Calculated properties

trigonal ordered W0.5Mo0.5N [#156], neutral interstitial C, 36-atom simulation cell, with respect to the elemental phases by PET-OMat-S (machine-learned potential) -> energy of formation 1.20 eV
tetragonal ordered PbZr0.5Ti0.5O3 [#99], neutral O monovacancy (next to 1 Zr), 30-atom simulation cell, with respect to the elemental phases by r2SCAN+rVV10 -> energy of formation 5.59 eV
tetragonal Ca6PBiCl6 [#123], neutral P on the Cl site (site 3 of 3), 28-atom simulation cell, with respect to the elemental phases by PET-OMat-S (machine-learned potential) -> energy of formation 4.53 eV
hexagonal ordered W0.4Mo0.6N [#187], neutral N monovacancy (next to 6 Mo), 40-atom simulation cell, with respect to the elemental phases by GGA-PBEsol -> energy of formation 0.63 eV
rhombohedral ordered In0.75Ga0.25P [#160], neutral In on the P site (site 2 of 4), 32-atom simulation cell, with respect to the elemental phases by PET-OMat-S (machine-learned potential) -> energy of formation 2.07 eV
TiSb2 [I4/mcm], neutral Sb-on-Ti antisite, 24-atom cell, Sb-rich by PET-OMAD-S (machine-learned potential) -> energy of formation 1.40 eV
Ta3Mn3Sb2 [Pmm2], neutral Mn-on-Sb antisite (site 1 of 2), 32-atom cell, from the pure elements by GGA-PBE -> energy of formation 0.12 eV
ZrTiN2 [P4/mmm], neutral Ti vacancy, 32-atom cell, from the pure elements by r²SCAN (remark: doubtful: it includes the strain energy of another functional's geometry) -> energy of formation 2.44 eV